Computed values

CsTaW6SbO24(NO2) in P1, no. 1; r²SCAN+U; bulk modulus 115 GPa
SrCa2PbSe4 in P4/mmm, no. 123; r2SCAN; bulk modulus 49 GPa
ordered Hg0.5Cd0.5Br2 in R-3m, no. 166; r²SCAN+rVV10; bulk modulus 21 GPa
Pd5Au2In2 in Cmcm; r2SCAN; bulk modulus 157 GPa
HfTa4AlGe2 in I4/mcm; r2SCAN; bulk modulus 189 GPa
Ca3Al2TiSn2O12 in I41/acd, no. 142; r2SCAN; bulk modulus 135 GPa
ordered CdSe0.25S0.75 in P-43m, no. 215; r2SCAN; bulk modulus 58 GPa
CdI2-type magnesium diiodide; r²SCAN+rVV10; bulk modulus 18 GPa
FeSbO3 in Cm, no. 8; r²SCAN+U; bulk modulus 77 GPa
SrIn2P2 in P63/mmc, no. 194; r2SCAN; bulk modulus 57 GPa
Ge4S5 in P-3m1, no. 164; PBEsol; bulk modulus 39 GPa
ScHf2Pt3SnGeBi in Imm2, no. 44; r2SCAN; bulk modulus 137 GPa
Ag5Pb2O6 in P-31m; r2SCAN; bulk modulus 107 GPa
TaNb2Sn in P4/mmm, no. 123; r2SCAN; bulk modulus 173 GPa
AgScSe2 in R-3m, no. 166; r2SCAN; bulk modulus 68 GPa
Zn3In8Sn3N14 in P21, no. 4; r²SCAN+rVV10; bulk modulus 148 GPa